Calculated properties

1. HfZrH4S4 (C2/m, No. 12): r²SCAN+D3(BJ) shear modulus (VRH average) 13.96 GPa, VRH-averaged elastic modulus E 33.62 GPa, Hill-averaged Poisson ratio 0.204
2. TiPtCu4 (F-43m, No. 216): LDA density of states N(E) averaged over approximately EF ± 0.4 eV 0.485 states/eV per atom
3. AgAuIn4 (I422, No. 97): PET-OMat-S (machine-learned potential) shear modulus (VRH average) 8.43 GPa, VRH-averaged elastic modulus E 24.04 GPa, energy of mixing ΔE_mix (reference states: AgIn2 and AuIn2, both in space group I4/mcm) -2.703 meV/atom, Hill-averaged Poisson ratio 0.426, longitudinal sound velocity vl (polycrystalline) 2.691 km s⁻¹, transverse wave speed cT in a polycrystalline solid 0.966 km s⁻¹
4. Cs2ThI6 (P-3m1), (0001) surface, 6.8 Å film: HSE06 calculated energy gap 4.27 eV
5. Zr2TiGa2 (C2/m), Ta substituting for Ti, 1 in 7: PBEsol density of states N(E) averaged over approximately EF ± 0.4 eV 0.946 states/eV per atom
6. IrPb (Cmcm, No. 63): BEEF-vdW density of states N(E) averaged over approximately EF ± 0.4 eV 0.693 states/eV per atom
7. In3Ga4P6As (Cm, No. 8): N12 calculated largest spacing between adjacent energy levels near the Fermi level 1.056 eV, calculated energy gap between occupied and unoccupied states 1.056 eV
8. La2AuAl7 (P4mm, No. 99): LDA density of states N(E) averaged over approximately EF ± 0.4 eV 0.411 states/eV per atom
9. Nb2Mo2AlC3 (P6_3/mmc, No. 194), Cd at the Al position, 25% Cd doping: r²SCAN+SOC density of states N(E) averaged over approximately EF ± 0.4 eV 0.417 states/eV per atom
10. WVO4 (010) (Pmn2_1, No. 31), t_film = 9.4 Å: r2SCAN (remark: doubtful) separation of the closest pair of atoms 1.796 Å
11. InGaZnO4 (R3m, No. 160), Mg at the Ga position, 1 out of 4: vdW-DF2 calculated largest spacing between adjacent energy levels near the Fermi level 1.642 eV, calculated energy gap between occupied and unoccupied states 0.000 eV; vs lab value: undoped InGaZnO4 (phase not stated): band gap = 3.4 eV
12. V2MoFe (110) (Fm-3m, No. 225), t_film = 4.1 Å: LDA (remark: doubtful: it includes the strain energy of another functional's geometry) specific surface energy 3.14 J m-2